Calculated properties

1. Gd<sub>2</sub>CaO<sub>4</sub> in No. 227: Boltzmann equation in r2SCAN (remark: without scattering by spins) max/min LTC anisotropy at 300 K (DFT-r2SCAN + BTE) 1.00, κ<sub>lat</sub> along the lowest-conductivity axis (T = 300 K, BTE, r²SCAN) 12.12 W/m-K, average lattice thermal conductivity at 300 K from the Boltzmann transport equation with r2SCAN 12.12 W/m-K
2. AuY<sub>3</sub>O in No. 63: Boltzmann equation in r2SCAN+rVV10 (remark: without scattering by electrons; metallic, and in good metals electrons carry most of the heat; the lattice part leaves out scattering by electrons, so may be too high) max/min LTC anisotropy at 300 K (DFT-r2SCAN + BTE) 1.55, κ<sub>lat</sub> along the lowest-conductivity axis (T = 300 K, BTE, r²SCAN) 2.18 W/m-K, average lattice thermal conductivity at 300 K (r2SCAN+rVV10) 2.6 W/m-K